[DFT-r2SCAN] LiAg2Ge (space group Fm-3m): TCR at 300 K = 0.35 % per K, resistivity ρ at T = 77 K = 2.8 μΩ cm, 300 K resistivity of a 8 nm line along the most conductive of the three axes = 28 μΩ cm, electronic mean free path λ at T = 300 K weighted by contribution to the current = 9.2 nm, Drude momentum relaxation time at 300 K = 8.1 fs, electronic contribution to the thermal conductivity at 300 K (Wiedemann–Franz law) = 55 W/m·K
[PBEsol + spin-orbit coupling] TaMo3 (space group Immm): TCR at 300 K = 0.38 % per K, resistivity ρ at T = 77 K = 0.53 μΩ cm, 300 K resistivity of a 8 nm line along the most conductive of the three axes = 13 μΩ cm, electronic mean free path λ at T = 300 K weighted by contribution to the current = 19 nm, Drude momentum relaxation time at 300 K = 20 fs, electronic contribution to the thermal conductivity at 300 K (Wiedemann–Franz law) = 150 W/m·K
[PBEsol + spin-orbit coupling] cubic PtAg7 (space group Fm-3m, no. 225): TCR at 300 K = 0.35 % per K, resistivity ρ at T = 77 K = 0.53 μΩ cm, 300 K resistivity of a 8 nm line along the most conductive of the three axes = 21 μΩ cm, electronic mean free path λ at T = 300 K weighted by contribution to the current = 53 nm, Drude momentum relaxation time at 300 K = 48 fs, electronic contribution to the thermal conductivity at 300 K (Wiedemann–Franz law) = 260 W/m·K
[DFT-r2SCAN] SrAl4 (space group I4/mmm): TCR at 300 K = 0.37 % per K, resistivity ρ at T = 77 K = 3.6 μΩ cm, 300 K resistivity of a 8 nm line along the most conductive of the three axes = 36 μΩ cm, electronic mean free path λ at T = 300 K weighted by contribution to the current = 11 nm, Drude momentum relaxation time at 300 K = 12 fs, electronic contribution to the thermal conductivity at 300 K (Wiedemann–Franz law) = 34 W/m·K